Simulation summary

* Sb<sub>2</sub>O<sub>3</sub> (antimony trioxide) (Pccn, No. 56): HSE06 computed E<sub>gap</sub> 3.00 eV [observed: optical gap = 3.3 eV (orthorhombic)]
* SrAs<sub>3</sub> (strontium triarsenide) (C2/m, No. 12): PBE computed E<sub>gap</sub> 0.00 eV
* LiNaO<sub>6</sub>P<sub>2</sub> (C2, No. 5): HSE06 computed E<sub>gap</sub> 7.23 eV
* Fe<sub>2</sub>Na<sub>3</sub>O<sub>6</sub>Sb (C2/m, No. 12): r2SCAN+U computed E<sub>gap</sub> 1.75 eV